DFT results

Cu3DyBa2O7 in Pmmm | DFT (r2SCAN) | barium 5d density of states at the Fermi energy per eV per barium atom: 0.015 | dysprosium 5d density of states at the Fermi energy per eV per dysprosium atom: 0.008 | copper 3d density of states at the Fermi energy per eV per copper atom: 0.31 | oxygen 2p density of states at the Fermi energy per eV per oxygen atom: 0.19
Pu3CoRb2O12 in P-1 | r²SCAN+U | calculated Eg^dir: 1.38 eV | bandgap calculated with spin–orbit coupling (SOC): 1.05 eV
Ru4TaY3 in P4/mmm | DFT (r2SCAN) | mean Y Bader volume: 14.1 Å3 | mean Ta Bader volume: 14.2 Å3 | mean Ru Bader volume: 22.8 Å3
SrZn2Sb2 in P-3m1 | r²SCAN+rVV10 | mean Sr Bader volume: 20.3 Å3 | mean Zn Bader volume: 17.9 Å3 | mean Sb Bader volume: 38.9 Å3
ScPrGe in I4/mmm | DFT (r2SCAN) | magnitude of e²qQ/h at the Ge site: 3.41 MHz | highest Ge NQR frequency: 0.569 MHz
Ru3HfSc2Si3 in Amm2 | DFT (r2SCAN) | plasma frequency: 3.27 eV | r.m.s. Fermi speed: 5.03 ×10⁵ m/s | resistivity–mean free path product (ρλ): 23.9 ×10⁻¹⁶ Ω m² | lowest free-carrier plasma energy: 1.49 eV | max. plasma freq.: 5.23 eV | resistivity × MFP along the best axis: 9.71 ×10⁻¹⁶ Ω m²
TiFe2O4 in C2/c | hybrid DFT (HSE06) | max abs(m) in Fe atomic spheres: 3.41 μB [measured: TiFe2O4 (phase not stated): ordered moment = 4.2 μB (for Fe, 4.2 K)]
SnGaCu2La in P4/nmm | DFT (r2SCAN) | N(EF) including spin-orbit coupling: 0.39 per eV per atom